Simulation summary

Within r²SCAN+rVV10, a free-standing (110) film of 10 cation layers cut from monoclinic (P21/c) ZrO2 (bare) (remark: not checked against measurements) is found to have an effective coordination number in cation layer 1 from the surface, averaged over both faces of 5.3, an effective coordination number in cation layer 2 from the surface, averaged over both faces of 6.5, an effective coordination number in cation layer 3 from the surface, averaged over both faces of 6.7, an effective coordination number in cation layer 4 from the surface, averaged over both faces of 6.7 and an effective coordination number in cation layer 5 from the surface, averaged over both faces of 6.7.
a slab model of the monoclinic Hf0.5Zr0.5O2 (110) surface (P21/c, free-standing, 8 cation layers) (Hf planes alternating with Zr planes, H2O coverage: 4 per 38 Å² cell on each face) was studied in r²SCAN+rVV10 (remark: not checked against measurements; some molecules are loosely bound and turn easily; sensitive to the arrangement of H), where its effective coordination number (ECN) in cation layer 1, counting from the face with higher E_vac equals 6.7, its effective coordination number (ECN) in cation layer 2, counting from the face with higher E_vac equals 6.8, its effective coordination number (ECN) in cation layer 3, counting from the face with higher E_vac equals 6.7, its effective coordination number (ECN) in cation layer 4, counting from the face with higher E_vac equals 6.8, its effective coordination number (ECN) in cation layer 5, counting from the face with higher E_vac equals 6.8 and its effective coordination number (ECN) in cation layer 6, counting from the face with higher E_vac equals 6.7.
Within r²SCAN+rVV10, a freestanding (001)-oriented HfO2 thin film 2 cation layers thick, cut from the ferroelectric orthorhombic Pca2_1 phase ([001] polar axis, fluorine replacing oxygen 2 for 1, 2 O replaced per 26 Å² on each face, face polarity from the unrelaxed cut) (remark: not checked against measurements; the film left that phase as it relaxed, and what it became depends on the search) is found to have an effective coordination number (ECN) in cation layer 1, counting from the positively polarised face of 6.9 and an effective coordination number (ECN) in cation layer 2, counting from the positively polarised face of 6.9.